{"compound": "ZnCd2Sb2P4", "space_group": "P-42m", "method": "PBE", "crystallographic density D_x [g cm⁻³]": 4.672, "average nearest-neighbor distance ⟨d_NN⟩ [Å]": 2.610, "lattice constant a [Å]": 6.239, "lattice parameter c [Å]": 6.005, "average distance d_avg from Zn to the 4 nearest atoms [Å]": 2.538, "average distance d_avg from Cd to the 4 nearest atoms [Å]": 2.728}
{"compound": "Ru₄CoNiAl₆", "space_group": "Cmmm", "method": "PBEsol", "lattice constant a [Å]": 4.115, "unit cell dimension b [Å]": 12.36, "lattice parameter c [Å]": 5.987}
{"compound": "MoWCSi", "space_group": "P31m", "method": "SCAN", "remark": "doubtful: it includes the strain energy of another functional's geometry", "E_mix (ref. Mo₂CSi and W₂CSi, both P6̄m2) [meV/atom]": -4.700}
{"compound": "Y₈BiSb₃S₆", "space_group": "P6̄m2", "method": "revPBE", "remark": "doubtful: it includes the strain energy of another functional's geometry", "E_mix (ref. Y₄Sb₂S₃ and Y₄Bi₂S₃, both P6̄m2) [meV/atom]": 5.650}
{"compound": "SnSiO4", "space_group": "P-421m", "system": "(100) surface, 4.5 Å film", "method": "LDA", "calculated band-gap energy [eV]": 2.37}
{"compound": "TaMoSe4", "space_group": "P-3m1", "system": "Bi substituting for Se (site 1 of 4), 12.5% Bi", "method": "rev-vdW-DF2", "remark": "doubtful: the average over energy may be far from the value at the Fermi level itself, and can even change the other way", "electronic density of states near the Fermi level (within about 0.4 eV) [states/eV per atom]": 0.295}
{"compound": "ordered Mg₀.₅Zn₀.₅O", "space_group": "R3m", "system": "(112̄0) face, film thickness 8.2 Å", "method": "r2SCAN", "remark": "doubtful: it includes the strain energy of another functional's geometry", "surface formation energy [J/m^2]": 1.30}
{"compound": "NiPtF₆", "space_group": "R3̄", "system": "neutral Pt monovacancy (V_Pt), periodic cell with 32 atoms", "method": "LDA", "total magnetic moment per cell [μB]": 6.001, "largest local magnetic moment (spin contribution) [μB]": 1.547}
{"compound": "ordered Ga₀.₈Al₀.₂As", "space_group": "Cm", "method": "HSE06@PBE", "calculated min. direct gap [eV]": 1.661, "lab value": "Ga0.8Al0.2As (alloy, F-43m): band gap = 1.7 eV (film, host layers of quantum well solar cell)"}
{"compound": "VNbO₄", "space_group": "I4̄m2", "system": "(100) face, film thickness 7.7 Å", "method": "PBE", "remark": "doubtful: it includes the strain energy of another functional's geometry", "surface formation energy [J/m^2]": 0.64}
{"compound": "InCu₇O₄", "space_group": "C2/m", "system": "neutral Cu monovacancy (V_Cu) (site 3 of 4), vs. pure elements, 24 atoms/cell", "method": "PBE+D3(BJ)", "remark": "doubtful: it includes the strain energy of another functional's geometry", "formation energy E_f [eV]": 0.55}
{"compound": "Al₃P₂As", "space_group": "P3m1", "system": "Ge substitutional on Al (Ge_Al) (next to 4 P), 1 in every 12 substituted", "method": "PBE", "calculated highest occupied to lowest unoccupied eigenvalue gap [eV]": 0.000}
{"compound": "α-Pt₂Si", "system": "(100) face, film thickness 3.9 Å", "method": "PBE", "remark": "doubtful", "electronic density of states near the Fermi level (within about 0.2 eV) [states/eV per atom]": 0.431}
{"compound": "Ir₂ZnB₂", "space_group": "I4/mmm", "system": "(101) face, film thickness 8.6 Å", "method": "LAK", "remark": "doubtful: it includes the strain energy of another functional's geometry", "surface formation energy [J/m^2]": 1.88}
{"compound": "CaAl2PbSi", "space_group": "P3m1", "system": "(11-20) surface, 8.7 Å film", "method": "PBEsol", "calculated band-gap energy [eV]": 0.19}
{"compound": "marcasite-type RuSb2", "space_group": "Pnnm", "system": "(100) surface, 9.0 Å film", "method": "PBE", "average nearest-neighbor distance ⟨d_NN⟩ [Å]": 2.592, "z_max − z_min of the slab's atomic positions [Å]": 8.269, "minimum distance between any two atoms [Å]": 2.563}